Simulation summary

compound; case; theory; remark; result
Si(100)-(2×1):H with one H bonded to each Si of every dimer; band of the wag of CH2 bonded to two C (one mode per cell) at the reacting site after the step Si-H* + Si(nPr)Cl3 → Si-Si(nPr)Cl2* + HCl, 1.2 nm² supercell; r2SCAN+rVV10; the product may have lower forms; harmonic vibrational frequency 1351 cm-1
IrF adsorbed on the Ir (211) facet; -; RPBE//rev-vdW-DF2; the same calculation in rev-vdW-DF2 missed its lab check; formation energy with Ir(s), HF(g) and H2(g) as reference states -0.16 eV
amorphous In-Ga-Zn oxide (In:Ga:Zn = 10:1:1); "In atom (bonded to 6 O; 2.97 Å from the defect) at an O vacancy holding two H (charge 0; as two H on metals; the missing O was bonded to 4 In; nearest metals In at 2.1 Å, In at 2.2 Å, In at 2.3 Å, In at 2.3 Å and In at 3.4 Å)"; HSE06 on r2SCAN geometries; "such values missed their lab check, which had only other elements; a learned potential made the glass"; ¹¹⁵In NMR quadrupolar coupling parameter C_Q -190 MHz
the reaction CH3CH2OH* + Br* → CH3CH2O* + HBr* on W(110); -; harmonic transition-state theory on rev-vdW-DF2; this method missed its lab check on barriers; "log10 of the forward rate constant in site⁻¹ s⁻¹ at 200 °C and unit coverages 0.7; log10 of the forward rate constant in site⁻¹ s⁻¹ at 300 °C and unit coverages 2.9; log10 of the forward rate constant in site⁻¹ s⁻¹ at 400 °C and unit coverages 4.4; lg(k_rev/s⁻¹) at 300 °C, site-normalised, unit coverages 10.1"